{"compound": "Zn2PbMgTe4", "space_group": "Amm2", "system": "constrained to the MgCdZn2Te4 lattice", "method": "PBEsol", "remark": "doubtful: the gap is so narrow that the bands may be crossed or inverted", "calculated energy gap [eV]": 0.13}